Compound, Symmetry, Case, Method, Remark, Result
a-In-Zn-O (cation ratio In:Zn = 2:1), -, "Zn atom (bonded to 4 O at 1.95 to 2.03 Å), pristine, quenched model 3", DFT-r2SCAN, such values missed their lab check; a learned potential made the glass, ⁶⁷Zn quadrupolar coupling constant C_Q -8.2 MHz; electric field gradient asymmetry parameter 0.82
elemental ruthenium (Ru), P63/mmc, "ordered alloy with Co on 1 of 16 Ru sites, electrically neutral P-6m2 cell of Ru15Co, tensile test along [0001], fully relaxed apart from the imposed strain", DFT-r2SCAN, -, lateral strain in the [2-1-10] direction at 1% elongation -0.2 %; lateral strain in the [2-1-10] direction at 2.5% elongation -0.5 %; lateral strain in the [2-1-10] direction at 5% elongation -0.9 %; lateral strain in the [2-1-10] direction at 7.5% elongation -1.3 %; lateral strain in the [2-1-10] direction at 8.8% elongation -1.5 %; lateral strain in the [2-1-10] direction at 9.3% elongation -1.6 %
O vacancy near the interface of nitrided SiO2 on 4H-SiC(11-20), -, "interface 1, depth 0.6 Å into a-SiO2, 2 silicon neighbors", DFT-HSE06, one site in one model, "net spin magnetic moment in charge state -1 1 μB; shortest distance between Si atoms on opposite sides of the vacancy, charge state -1 3.61 angstrom; Hirshfeld spin moment of the Si atom carrying the most spin, charge state -1 0.52 μB"
amorphous InGaZnO4 surface with OH at an areal density of 6.9 nm⁻², -, "surface In atom (bonded to 4 O, and to O of the adsorbate; 0.7 Å below the adsorbate-free surface's top heavy atom) beside the adsorbed product of the step O-In(acac)2* + H2O → O-In(OH)(acac)* + Hacac (earlier: In(acac)3 binds at O-H and loses acac as Hacac), θ = 0.86 nm⁻²", r2SCAN+rVV10, "one small patch, and a learned potential made the glass; the surface is metastable, as it has a lower form; the product may have lower forms", shortest In–O bond length 2.05 angstrom; maximum bond distance r_max(In–O) 2.21 angstrom; length of the In-O bond to the adsorbed species 2.18 angstrom
a-Ga-Zn-O (cation ratio Ga:Zn = 1:1), -, "O atom (bonded to 3 Ga; 3.77 Å from the defect) at interstitial H (charge -1; as a hydroxyl; nearest metals Zn at 2.2 Å, Ga at 2.5 Å, Zn at 2.5 Å, Zn at 2.7 Å and Ga at 3.0 Å)", DFT-r2SCAN, "not checked against measurements; a learned potential made the glass; metals trap two of the electrons; without the cell's charged background, about 0.2 eV higher per unit of positive charge; with the core hole its sign may differ", "initial-state O 1s binding energy relative to the average for oxygen in the defect-free film 0.49 eV; O 1s binding energy shift in the initial-state approximation, relative to the same atom without the defect -0.06 eV"
germanium (Ge), -, "Ga–vacancy pair (Ga_{Ge}–V_{Ge}), at the measured lattice, charge 0, spin 1/2, about Cs symmetry, nucleus: Ge with 4 Ge at 2.45 to 2.47 Å, 4.15 Å from the atom with the most spin", DFT-HSE06, "sensitive to the k-mesh; rough, as it's sensitive to the k-mesh; the isotropic part lacks core polarization", "smallest-magnitude principal value of the ⁷³Ge hyperfine tensor -11.5 MHz; principal HFCC A(⁷³Ge), intermediate in magnitude -11.8 MHz; principal ⁷³Ge HFCC of greatest magnitude -17.4 MHz"
gaseous WO2H(OiPr), -, name: hydrido(isopropoxo)dioxotungsten, CCSD(T)//ωB97X-D3(BJ), not checked against measurements, IP_vert 11.06 eV; adiabatic IE 10.55 eV; vertical electron affinity (VEA) 0.26 eV; adiabatic EA 1.12 eV; vertical detachment energy of the anion 2.00 eV
a-In-Ga-O (cation ratio In:Ga = 1:2), -, "O atom (bonded to 2 In and 1 Ga; 3.61 Å from the defect) at interstitial H (charge -1; as a hydroxyl; nearest metals In at 2.5 Å, In at 2.5 Å, Ga at 2.5 Å, Ga at 2.6 Å and In at 2.6 Å)", DFT-r2SCAN, "such values missed their lab check; a learned potential made the glass; metals trap two of the electrons, and in HSE06 such forms are almost never as stable as charge +1", oxygen-17 quadrupolar coupling C_Q 5.35 MHz; electric field gradient asymmetry parameter 0.05
a-In-Ga-O (cation ratio In:Ga = 2:1), -, "In atom (bonded to 6 O; 3.02 Å from the defect) at an O vacancy holding two H (charge 0; as two H on metals; the missing O was bonded to 1 In and 2 Ga; nearest metals Ga at 1.9 Å, Ga at 2.0 Å, In at 2.5 Å, In at 3.1 Å and In at 3.3 Å)", DFT-r2SCAN, "such values missed their lab check, which had only other elements; a learned potential made the glass; the sign means little, as η is near 1", quadrupole coupling constant C_Q of ¹¹⁵In 216 MHz; electric field gradient asymmetry parameter 0.94
gaseous Cu(HCOO)(dmap), -, dmap: 1-dimethylamino-2-propoxide, ωB97M-V//ωB97X-D3(BJ), -, ground-state spin degeneracy 2S+1 2
hydroxylated α-Al2O3(0001) surface with 15.3 bridging OH groups per nm², -, "band of the bend of CH bonded to two C (the 9th highest in wavenumber of 9 such; one mode per cell) at the reacting site after the step O-H* + SiPh(OMe)3 → O-SiPh(OMe)2* + MeOH, cell covering 1.4 square nanometres", r2SCAN+rVV10, not checked against measurements; the product may have lower forms, out-of-plane IR intensity per cell 38 km/mol
amorphous In-Ga oxide (In:Ga = 3:1), -, nearest metal to an H on metal at an O vacancy holding two H (charge 0), LAK on r2SCAN geometries, "such values missed their lab check, which had only other elements; a learned potential made the glass", "7-site mean of the magnitude of C_Q = eQV_zz/h for In-115 where the atom in question is In 182 MHz; min abs(C_Q) for ¹¹⁵In over 7 sites where that atom is In 76 MHz; ¹¹⁵In quadrupole coupling e²qQ/h (C_Q), largest magnitude among 7 sites occupied by In 241 MHz; site-to-site variation in the absolute ¹¹⁵In quadrupole coupling constant C_Q (1σ, 7 indium sites) 57 MHz"
bare bixbyite In2O3(111), -, "ligand transfer O* + MoF6 → O-MoF5* + F*, which hands F to a top In atom (originally bonded to 5 O), 1.78 nm² cell", RPBE//r2SCAN+rVV10, not checked against measurements, E_ads before reaction (negative = bound) -0.13 eV
(0001)-oriented β-Si3N4 covered by NH2 and NH species at respective areal densities of 6.0 and 6.0 per nm², -, "etch step (*N)2(*NH)SiCl + HF(g) + H2O(g) → (*N)2SiClF···*NH2 + H2O(g) (HF adding across the Si-N back bond (to *NH), with H2O as the proton's relay), computational cell spanning 1.50 nm² in the surface plane", HSE06-D3(BJ)//r2SCAN+rVV10, -, "theoretical HOMO–LUMO gap of the thin slab before the step, including surface states 4.36 eV; E_HOMO − E_vac of the slab before reaction -5.13 eV; LUMO level of the slab before the etch step (E_vac = 0) -0.77 eV"
bilayer of GaSe-type Ga2SSe (S-Ga-Ga-Se from the bottom) on SnS2 in AbC AbbA stacking, -, "stacking order: bottom → top, anions: uppercase, in-plane lattices: strained to match", rev-vdW-DF2, not checked against measurements, electrostatic potential of the top vacuum region relative to the bottom one 320.5 mV; ω_shear (rigid layers) 18.3 1/cm; rigid-layer breathing mode frequency 29.4 1/cm
aluminium nitride (AlN), P63mc, "Be on Al's site at the threading edge (a-type) dislocation, Burgers vector 1/3⟨11-20⟩, line along [0001], glide plane (1-100), core structure: 4 ring, one defect per 10.0 Å of line", HSE06 on r2SCAN geometries, "the same calculation in r2SCAN missed its lab check in Si; the clean core has a lower form, which was corrected for", "defect–dislocation interaction energy, attraction counted as positive, Fermi energy 0.5 eV above the valence band edge 2.75 eV; defect–dislocation interaction energy, attraction counted as positive, Fermi energy 3.72 eV above the valence band edge 1.78 eV"